DFT results

At the LDA on r²SCAN geometries level, the CTB on (111) in BAs [F-43m] (rotational twin, free-electron concentration 10×10²⁰ cm⁻³) (remark: not checked against measurements) shows a planar fault energy of 17.6 mJ/m². At the r²SCAN level, ZrBe2 [P6/mmm] (structure optimized with r2SCAN) (remark: the lattice has imaginary phonons at 295 K in one or more functionals) shows a ρλ along the a axis at constant λ of 12.4 ×10⁻¹⁶ Ω m², a product of bulk resistivity and electron mean free path for current along c, with constant mean free path of 6.80 ×10⁻¹⁶ Ω m² and a ρ×λ figure of merit (constant mean free path, from the isotropic average of the conductivity tensor) of 9.74 ×10⁻¹⁶ Ω m². According to r²SCAN on r²SCAN+rVV10 geometries, a surface O atom (bonded to H and 3 Al; donating an H bond to O; 0.1 Å below the adsorbate-free surface's top heavy atom) beside reacted acetic acid (split into C2H3O2 (on Al) and H (on O)) on Al2O3(0001) (α phase, clean surface) (adsorbed at a surface density of 0.73 × 10¹⁴ per cm²) (remark: other products may be lower) has a ground-state Bader charge of O of -1.60 e and a Bader charge on core-ionised O, counting the hole's positive charge of -0.94 e. At the DD-r²SCAN level, a gallium vacancy adjacent to interstitial hydrogen (V(Ga)–H(i)) in InGaZnO4 [P2/m] (ordered cation distribution, stable (not metastable) configuration for each charge state) (remark: not checked against measurements) shows a lowest of the three principal elastic dipole components, charge -2, Fermi level pinned to the VBM (positive = lattice dilation) of -3.7 eV, a median eigenvalue of Pij for q = -2 and EF = Ev (positive = lattice expansion) of 4.3 eV and a highest elastic dipole principal value for the defect with charge -2, Fermi level at the top of the valence band (expansion positive) of 8.6 eV. According to HSE06, silicon hopping between interstitial positions in GaP (path: the lowest for long-range travel, charge 0) (remark: not checked against measurements) has a diffusion energy barrier of 0.97 eV. At the CCSD(T)//PBE0-D3(BJ) level, the gas-phase reaction LaMe3 → LaMe2 + Me (remark: not checked against measurements) shows a bond dissociation energy at 298 K (as an enthalpy) of 256.0 kJ mol⁻¹. At the RPBE//r²SCAN+rVV10 level, H2O adsorbed on a full inhibitor layer of 2,2,6,6-tetramethyl-3,5-heptanedione (enol) (bound by Hthd → C11H19O2* + ½ H2; 1.3 per nm²) on bare Cu(111) surface (in-plane cell area 1.48 nm²) (remark: r2SCAN+rVV10 missed its lab check on layers' densities and losses; includes a rearrangement of the surface) shows a molecular ΔE_ads (negative for binding) of -0.30 eV. At the rev-vdW-DF2 level, CHC adsorbed at the (011) face of IrSi with Si termination (axis convention b < a < c) shows a net Bader charge of the adsorbate of -1.63 e, a work-function difference between the surface with and without the adsorbate, one adsorbate per 1.57 nm² of -0.15 eV and a highest harmonic vibrational frequency of the adsorbate of 3067 cm-1. At the PBEsol ΔSCF on r²SCAN+rVV10 geometries level, a Hf atom (in C7H12HfN; bonded to H, N and 5 C, and to O of the surface) of the adsorbed product of the step O-Hf(C5H5)(NMe2)2* + H2 → O-HfH(C5H5)(NMe2)* + HNMe2 (earlier: HfCp(NMe2)3 binds at O-H and loses NMe2 as HNMe2) on α-cristobalite SiO2 (101) with silanol number αOH = 4.9 nm⁻² (single silanols) (adsorbed at a surface density of 0.61 × 10¹⁴ per cm²) (remark: not checked against measurements; the product may have lower forms; less sure for a transition metal in a compound) shows a Hf 4f7/2 BE shift vs. Hf bound to 3 N and 5 C in CpHf(NMe2)3 vapor of 1.10 eV. According to PBEsol + dilute-defect thermodynamics, ZrSi2 [Cmcm] (0.2 atomic percent excess silicon) (remark: the same calculation in r2SCAN missed its lab check on diffusion in compounds) has an apparent activation energy for diffusion parallel to c by the Si vacancy mechanism at 300 °C, formation and migration energies combined of 2.22 eV, an apparent c-axis diffusion activation energy at 300 °C, Zr antisite–vacancy complex mechanism, formation plus migration of 8.72 eV and an apparent activation energy for diffusion parallel to c by the Si interstitial mechanism at 300 °C, formation and migration energies combined of 3.26 eV. At the r²SCAN level, ZnS (wurtzite), Ca content 16.7% of cation sites (cell and ions relaxed to zero stress, one Zn40Ca8S48 SQS cell, single ferroelectric domain) (remark: not checked against measurements) shows a piezoelectric tensor element e31 of -0.24 C/m2, a piezoelectric tensor element e15 of -0.15 C/m2 and a piezoelectric modulus e31,f of a laterally clamped film of -0.62 C/m2. According to optB88-vdW//rev-vdW-DF2, surface decomposition of CH2CHCH* to CHCHCH* + H* on the Si termination of NiSi2(111) (remark: not checked against measurements) has a reaction energy with each species adsorbed separately of 0.32 eV. According to LAK on r²SCAN geometries, an O atom (neighbours Ga at 1.85 Å (which has 4 O), Ga at 1.85 Å (3 O), Zn at 1.96 Å (4 O); 3.36 Å from the defect) at an O vacancy (charge +1; the missing O was bonded to 3 Ga; nearest metals Ga at 1.8 Å, Ga at 2.0 Å, Ga at 2.1 Å, Zn at 3.3 Å and Zn at 3.6 Å) in amorphous gallium zinc oxide with an atomic Ga:Zn ratio of 1:1 (remark: not checked against measurements; a learned potential made the glass; this form is never the stable one in HSE06) has an oxygen-17 isotropic hyperfine coupling (HFC) of -69.5 MHz, an oxygen-17 principal hyperfine parameter A of smallest magnitude of -56.8 MHz, a ¹⁷O hyperfine principal value (intermediate in magnitude) of -57.0 MHz and a principal value of A(¹⁷O) with the largest magnitude of -94.8 MHz. At the LAK + Landauer transport level, the asymmetric 46.8° grain boundary (1 -12 8)/(14 -3 2) (Σ19) in CsCl-type NiAl (remark: the same calculation in r2SCAN missed its lab check on pure metals' clean boundaries; a form of nearly equal energy has another resistance) shows an area-normalized resistance of 0.820 fΩ m², a ⟨R⟩ for electrons impinging from the (1 -12 8) grain of 46.3 %, a ⟨R⟩ for electrons impinging from the (14 -3 2) grain of 44.2 % and a Landauer conductance per unit cross-sectional area of 0.5516 ×10¹⁵ S/m². At the HSE06 level, germanium substituting for gallium adjacent to a gallium vacancy (GeGa–VGa) in beta-Ga2O3 [C2/m] (charge 0, spin 1, on the Ga site with 4 O at a mean 1.84 Å and the Ga site with 4 O at a mean 1.84 Å, about C2h symmetry, nucleus: O with 2 Ga at 1.98 Å, with the most spin, mean of 2 alike) shows an oxygen-17 hyperfine interaction tensor eigenvalue closest to zero of 44.0 MHz, an intermediate-magnitude principal value of the ¹⁷O hyperfine tensor of 45.2 MHz, a principal component of A(¹⁷O) with the largest absolute value of -159 MHz and a core correction A1c to the ¹⁷O Fermi-contact hyperfine coupling of 58.1 MHz. At the r²SCAN+rVV10 level, the band of the antisymmetric Mo-Cl stretch of Cl bonded to Mo (the higher in wavenumber of 2 such; one mode per cell) at the reacting site after the step Si-H* + MoCl5 → Si-MoCl4* + HCl on Si(100)-(2×1), with one H on each dimer atom (1.2 nm² cell) (remark: the product may have lower forms) shows a harmonic vibrational frequency of 422 cm-1 and a harmonic frequency with H replaced by D of 422 cm-1. According to r²SCAN, O at the coincidence interface of Cu(111) with Ta-terminated rock-salt TaN(111) (one solute atom per 0.72 nm², matched at 13:9 surface cells, rotated by 13.9°, TaN strained by -2.3% and -2.3%) (remark: this method missed its lab check; an idealized interface, with no sites tried inside the TaN; the partner has distorted; the conductor would break within itself first) has a change in Griffith work of interfacial separation per solute atom (Rice-Wang, negative if embrittling), solute on the TaN fracture surface of -2.75 eV and a shift in the work of separation per unit interface area due to segregation, for cleavage leaving the solute on TaN of -0.61 J/m². At the r²SCAN level, an O atom (bonded to 1 In and 2 Zn at 1.90 to 2.11 Å) in amorphous indium zinc oxide with an atomic In:Zn ratio of 1:1 (sample 3, generated by quenching, no defect introduced) (remark: such values missed their lab check; a learned potential made the glass) shows a C_Q(¹⁷O) of 2.22 MHz and an asymmetry parameter of the nuclear quadrupole interaction of 0.15. According to rev-vdW-DF2//r²SCAN+rVV10, the reaction [C2H6N]* + Mo(PhEt)2 → [C2H6N]Mo(PhEt)* + PhEt (Mo(PhEt)2 = bis(ethylbenzene)molybdenum) at a full inhibitor layer of bis(dimethylamino)dimethylsilane (bound by SiMe2(NMe2)2 → SiC4H12N* + C2H6N*; 1.1 per nm²) on bare TiN(100) (1.78 nm² cell) (remark: not checked against measurements; a structure isn't fully relaxed) has an E(separated products) − E(separated reactants) of -0.36 eV. According to CCSD(T)//ωB97X-D3(BJ), the ligand-exchange pathway from RhCl3 + AlH(CH3)2 to RhHCl2 + Al(CH3)2Cl in the gas phase (remark: not checked against measurements; a ground state's spin is unsure; a large T1 diagnostic) has a molar reaction enthalpy ΔrH at T = 298 K of -192.1 kJ mol⁻¹. According to HSE06-D3(BJ)//r²SCAN+rVV10, the reaction Si2H6(g) → SiH3* + SiH3* (dissociative adsorption; SiH3 goes to the In atom and SiH3 to the P atom) at two top atoms that surface each other across a trough (bare In and bare P) on bare (110) face of InP (A_cell = 1.47 nm²) (remark: r2SCAN+rVV10 missed its lab check on barriers) has a reaction barrier with respect to the adsorbed initial state of 0.81 eV, a ΔE‡ relative to separated reactants of 0.01 eV, a reverse activation energy of 0.86 eV and an overall Ea (max. rise from any state to a later state) of 0.81 eV. According to RPBE ΔSCF on r²SCAN+rVV10 geometries, an O atom (bonded to C, and to 2 Mo of the surface; O-C 1.29 Å, O-surface Mo 2.20 to 2.21 Å) of intact adsorbed Mo(CO)6 on Mo(110) with one threefold-site O atom per two top-layer Mo atoms (2×1 periodicity) (adsorbed at a surface density of 0.89 × 10¹⁴ per cm²) (remark: not checked against measurements; at best metastable, as a reacted form is lower) has an O 1s XPS chemical shift (work function of the adsorbate-free surface added) from O bound to C in gas-phase molybdenum hexacarbonyl of -3.02 eV. At the rev-vdW-DF2 level, F(ads) on the Ir (111) facet (F at 1.7 at./nm², strongest binding site) shows a F vib. freq. (fixed host, min. of 3 modes) of 95 cm-1, a ν_mid(F) (middle of 3 modes, fixed host) of 98 cm-1 and a wavenumber ν̃ of the highest of three localised fluorine vibrations in a static lattice of 500 cm-1. At the RPBE level, Cl_Co at the Σ11 (113)[1-10] symmetric tilt grain boundary in CaF2-type CoSi2 (1 solute atom per 0.94 nm²) (remark: not checked against measurements; the fracture surfaces are metastable) shows a solute-induced change in the work of separation per solute atom in the Rice-Wang model, solute staying where cleavage leaves it (negative = embrittling) of -3.55 eV. At the LC-ωPBE-D3(BJ)/SMD//B3LYP-D4 level, aqueous-phase Si–O bond scission by HF in the Si model cluster Si(SiH3)3-OH (3 additional explicit water molecules, 1 M etchant, associative mechanism) (remark: this method missed its lab check) shows a Δ‡G at 25 °C (greatest increase from the reactants or any preceding local minimum) of 70.9 kJ mol⁻¹ and a common logarithm of the transition-state theory (TST) rate per bond per second in 1 molar etchant at 25 °C of 0.4. According to transition-state theory on optB88-vdW//r²SCAN+rVV10 (no better than guessing on published processes), the initial uptake of PCl3 with no inhibitor on bare Ge(100), with buckled dimers (p(2×2)) versus amorphous SiO2 with 4.1 OH per nm² (precursor at 10 Pa) (remark: r2SCAN+rVV10 missed its lab check on sticking probabilities; first steps on ideal surfaces, not a film's selectivity; one patch of a glass that a learned potential made; the limits are for a further step that takes 1 s or no time; the slab has a lower form; this approach missed its lab check on selectivity; uptake on bare Ge may be too low) has a lower-limit uptake-rate ratio of bare germanium to SiO2 at 400 °C (log10 scale) of 7.3, a lower-limit uptake-rate ratio of bare germanium to SiO2 at 500 °C (log10 scale) of 4.8, a lower-limit uptake-rate ratio of bare germanium to SiO2 at 600 °C (log10 scale) of 2.8, a log₁₀ of the bare Ge to SiO2 uptake-rate ratio at 400 °C (upper limit) of 8.6, a log₁₀ of the bare Ge to SiO2 uptake-rate ratio at 500 °C (upper limit) of 7.7 and a log₁₀ of the bare Ge to SiO2 uptake-rate ratio at 600 °C (upper limit) of 6.8. At the detailed balance with unit sticking on optB88-vdW//rev-vdW-DF2 level, adsorbed O2 on Al/Co-terminated CoAl(110) (remark: the same calculation in rev-vdW-DF2 missed its lab check on binding energies; some starts fell apart, so it may be short-lived) shows a log10 of the thermal desorption rate constant k_des in s⁻¹ at 200 °C of -7.9, a log10 of the thermal desorption rate constant k_des in s⁻¹ at 300 °C of -3.6 and a log10 of the thermal desorption rate constant k_des in s⁻¹ at 400 °C of -0.7. At the r²SCAN + one-dimensional multiphonon theory with HSE06 coupling level, platinum substituting for hafnium (PtHf) in ordered Hf0.5Zr0.5O2 [Pc] (total spin moment of 0 μB in the -2 charge state and 1 μB in the -3 charge state, with a metastable structure in the -2 charge state) (remark: it has rearranged away from the named sites; one charge is never the lowest (negative U); the carrier changes its orbital on the way; the host also self-traps holes; other routes probably dominate; such values missed their lab check badly, and real capture can be far faster) shows a σp (direct multiphonon, 300 K, q = -3) of 8.2e-20 cm². According to r²SCAN+rVV10, NMe3 adsorbed on hydroxylated monoclinic HfO2(-111), with 2.3 terminal OH and 2.3 bridging OH per nm² (molecular adsorbate, areal density 0.76 nm⁻²) (remark: not checked against measurements) has an E_ads (negative for stable adsorption) of -1.42 eV. At the RPBE on rescaled rev-vdW-DF2 geometries level, a single H-for-Si substitution 0.3 Å under the mixed Ni–Si termination of NiSi(111) (axes b < a < c, H sits at the side of the vacancy, whose formation is included) (remark: the same calculation in rev-vdW-DF2 missed its lab check on pure metals) shows a substitution energy (H taken from gaseous ½ H2, Si returned to solid Si) of 0.93 eV and an energy change on moving the impurity to this site from an equivalent site 4.9 Å below the surface of -0.69 eV. According to r²SCAN + one-dimensional multiphonon theory with HSE06 coupling, Ru on Ga's site in wurtzite GaN [P63mc] (net spin 3 μB at charge 0 and 4 μB at charge -1, in a metastable form at charge 0) (remark: a lower electronic state was found; the spin is unsure; the carrier changes its orbital on the way; from an extrapolated curve; other routes probably dominate; such values missed their lab check badly, and real capture can be far faster) has a σp (direct multiphonon, 300 K, q = -1) of 6.3e-24 cm². At the detailed balance with unit sticking on r²SCAN+rVV10//rev-vdW-DF2 level, SiH3OC(CH3)(CHC(CH3)(O)) adsorbed on Ru(10-11) (remark: the same calculation in rev-vdW-DF2 missed its lab check on binding energies; a lower, chelated state may have been missed; some starts fell apart, so it may be short-lived) shows a log10 of the thermal desorption rate constant k_des in s⁻¹ at 200 °C of 3.4, a log10 of the thermal desorption rate constant k_des in s⁻¹ at 300 °C of 5.9 and a log10 of the thermal desorption rate constant k_des in s⁻¹ at 400 °C of 7.6.